Calculated properties

crystal & case & method & remark & result \\
\hline
α-cristobalite SiO$_2$(101) with a single-silanol density of 4.9 nm⁻² & band of the antisymmetric Si-O stretch of O bonded to C and Si (mixed with the skeletal bend at Si bonded to C and three O; one mode per cell) at the reacting site after the step O-H* + SiPh(OMe)3 → O-SiPh(OMe)2* + MeOH, 1.6 nm² cell & rev-vdW-DF2 & not checked against measurements; the product may have lower forms & infrared intensity (per cell, field normal to the surface) 1.7 km/mol \\
Ge(100)-(2×1), with one H on each dimer atom & band of the symmetric N-C stretch of CH3 bonded to N (mixed with the rock of CH3 bonded to N; one mode per cell) at the reacting site after the step Ge-H* + SiMe3(NMe2) → Ge-NMe2* + SiHMe3, 1.3 nm² cell & rev-vdW-DF2 & not checked against measurements; the product may have lower forms & infrared intensity (per cell, field normal to the surface) 18 km/mol \\
Si0.5Ge0.5(100), with OH on each dimer's Si and H on its Ge, on alternate sides of the row & band of the O-H stretch of OH bonded to Si (4 modes per cell), 1.2 nm² cell & DFT-PBEsol & not checked against measurements; one random arrangement of the alloy; rough, from few k-points & infrared intensity (per cell, summed over both in-plane directions) 260 km/mol \\
otherwise H-terminated Si(001)-2×1 & band of the Ge-H stretch of GeH bonded to Ge and two Si (one mode per cell) at the reacting site after the step SbH3(g) → SbH2* + H* (at the two atoms of one dimer (bare Ge and bare Ge)), 2.4 nm² cell & r2SCAN+rVV10 & not checked against measurements; this method's intensities are noisy on Si and Ge, and weak ones by twofold or more; the product may have lower forms & infrared intensity (per cell, field normal to the surface) 21 km/mol \\
hydroxyl-covered (0001) face of alpha-Al$_2$O$_3$ with 15.3 bridged OH groups/nm² & band of the bend of OH bonded to two Al (the 2nd highest in wavenumber of 3 such; one mode per cell) at the reacting site before the step O-H* + MoOCl4 → O-MoOCl3* + HCl, 1.4 nm² cell & DFT-PBEsol & not checked against measurements; less sure, as it couples to atoms that were held; rough, from few k-points & infrared intensity (per cell, summed over both in-plane directions) 25 km/mol \\
hydroxylated m-HfO$_2$($\bar{1}$11) (2.3 terminal OH and 2.3 μ-OH per nm²) & band of the bend of OH bonded to Hf (one mode per cell) at the reacting site before the step O-H* + SiMe3(NMe2) → O-SiMe3* + HNMe2, 1.3 nm² cell & DFT-PBEsol & not checked against measurements & infrared intensity (per cell, field normal to the surface) 18 km/mol \\
bare (111)-oriented Cu & band of the antisymmetric Hf-Cl stretch of Cl bonded to Hf (2 modes per cell) at the reacting site after the step HfCl4 → HfCl3* + Cl*, 0.9 nm² cell & DFT-PBEsol & not checked against measurements; the product may have lower forms & infrared intensity (per cell, field normal to the surface) 0.2 km/mol \\
Mo(110), with half a layer of O in threefold hollows (2×1) & band of the symmetric Mo-O stretch of O bonded to three Mo (mixed with the motion of the slab's own bonds; 8 modes per cell), 1.1 nm² cell & rev-vdW-DF2 & not checked against measurements & infrared intensity (per cell, field normal to the surface) 35 km/mol \\
β-Si$_3$N$_4$(0001) with 6.0 NH$_2$/nm² and 6.0 NH/nm² & band of the antisymmetric C-H stretch of CH3 bonded to N (the lower in wavenumber of 2 such; one mode per cell) at the reacting site after the step N-H* + SiMe2(NMe2)2 → N-SiMe(NMe2)2* + CH4, 1.5 nm² cell & rev-vdW-DF2 & not checked against measurements; the product may have lower forms & infrared intensity (per cell, field normal to the surface) 8.4 km/mol \\
clean Si0.25Ge0.75(001)-2×1 & band of the bend of SiH bonded to two Ge and Si (2 modes per cell) at the reacting site after the step SiH4(g) → SiH3* + H* (at the two atoms of one dimer (bare Si and bare Si)), 2.5 nm² cell & DFT-PBEsol & not checked against measurements; the product may have lower forms; rough, from few k-points & infrared intensity (per cell, summed over both in-plane directions) 760 km/mol \\
bare (0001)-oriented Ru & band of the Hf-Cl stretch of Cl bonded to Hf and Ru (2 modes per cell) at the reacting site after the step HfCl4 → HfCl3* + Cl*, 1.0 nm² cell & DFT-PBEsol & not checked against measurements; the product may have lower forms & infrared intensity (per cell, field normal to the surface) 1.2 km/mol \\
otherwise H-terminated 4H-SiC(11$\bar{2}$0) & band of the antisymmetric deformation of SiH3 bonded to C (the lower in wavenumber of 2 such; one mode per cell) at the reacting site after the step SiH4(g) → SiH3* + H* (at two bonded surface atoms (bare Si and bare C)), 1.1 nm² cell & DFT-PBEsol & not checked against measurements; the product may have lower forms & infrared intensity (per cell, field normal to the surface) 7.1 km/mol \\